Computed values

compound & case & theory & remark & result \\
\hline
C diffusion into the Ir(100) surface & 1.7 × 10¹⁴ C atoms/cm², migration from the most favorable site no deeper than 2.15 Å to the most favorable one 2.15–4.3 Å deep & rev-vdW-DF2 & the real surface reconstructs, unlike this one & overall electronic energy barrier (w/o ZPVE) 1.78 eV; ZPE correction to the activation energy 0.01 eV; frequency factor at 300 °C 5.5e+12 s⁻¹ \\
α-cristobalite SiO$_2$(101) with 4.9 Q3 silanols (single Si-OH) per nm² & reaction O-H* + Sn(tBu)(NMe2)3 → O-Sn(tBu)(NMe2)2* + HNMe2 (first ligand exchange), periodic surface cell, 1.63 nm² & rev-vdW-DF2//r²SCAN+rVV10 & r2SCAN+rVV10 missed its lab check on barriers; no saddle was found; the barrier from the intact adsorbed state is unknown & energetic span δE, max(E$_j$ − E$_i$) with state j after state i, desorption included 0.32 eV \\
(2×1) Si(100) with F on every dimer atom, one each & etch step (*Si)2(*SiF)SiF → the surface without it + SiF2(g) (SiF2 leaving, with its neighbour's F), 1.18 nm^2 surface supercell & RPBE//r²SCAN+rVV10 & r2SCAN+rVV10 missed its lab check on barriers; for the first to leave a perfect terrace; other bonds change too; the products lie above the transition state; the saddle covers only part of the step & highest overall barrier between any state and a later state, with the desorption step counted 3.72 eV \\
B diffusion into the Rh(111) surface & B coverage 1.8 atoms/nm², from the most stable surface site to the most stable subsurface site up to 2.15 Å deep & BEEF-vdW on rescaled rev-vdW-DF2 geometries & not checked against measurements & overall electronic energy barrier (w/o ZPVE) 1.10 eV \\
stepped Si(001)-2x1:H surface, SB steps, no rebonding at the edge & reaction H* + H* → H2(g) (recombinative desorption) at two neighbouring atoms of a step's edge (Ge-H and Ge-H), periodic surface cell, 4.73 nm² & RPBE//r²SCAN+rVV10 & r2SCAN+rVV10 missed its lab check on barriers; a spin crossing wasn't calculated; a state with two lone dangling bonds may have a lower, spin-polarized form; includes a rearrangement after desorption & energetic span δE, max(E$_j$ − E$_i$) with state j after state i, desorption included 1.65 eV \\
fluorinated monoclinic HfO2(001), with 7.6 bridging F per nm² & etch step *HfF2 + *O + HF(g) + HF(g) → *HfF2-F + *O-H + HF(g) (HF splitting its H-F bond over HfF2 and O, with a second HF as the proton's relay), 1.06 nm² cell & HSE06-D3(BJ)//r²SCAN+rVV10 & not checked against measurements; no saddle was found; the barrier from the intact adsorbed state is unknown; the surface is metastable, as it has a lower form & highest overall barrier between any state and a later state, with the desorption step counted 0.58 eV \\
chlorine-covered silicon (001)-2×1 surface with a single subsurface phosphorus atom immediately under the reacting site & reaction SiH4(g) + Cl* → H* + SiH3Cl(g) (exchange with a surface group; the two bonds swap partners) at a surface Si atom, periodic surface cell, 2.36 nm² & HSE06-D3(BJ)//r²SCAN+rVV10 & not checked against measurements; includes a rearrangement after desorption; its electronic state is in doubt & energetic span δE, max(E$_j$ − E$_i$) with state j after state i, desorption included 1.56 eV \\
outward diffusion of H at the Ru(0001) surface & the most weakly bound atom of an adsorbed layer of 15.7 H atoms/nm² (9 per cell), with the others left on the surface, from its most stable site up to 2.15 Å deep to that on the surface & rev-vdW-DF2 & not checked against measurements & overall electronic energy barrier (w/o ZPVE) 0.07 eV; ZPE correction to the activation energy 0.02 eV; frequency factor at 300 °C 9e+12 s⁻¹ \\
N diffusion into the Mo(110) surface & most weakly bound N adatom at a coverage of 5.3 atoms/nm² (3 per cell), the rest remaining adsorbed, from its most stable surface site to its most stable subsurface site within 2.15 Å of the surface & r²SCAN+rVV10 on rescaled rev-vdW-DF2 geometries & not checked against measurements & overall electronic energy barrier (w/o ZPVE) 2.31 eV \\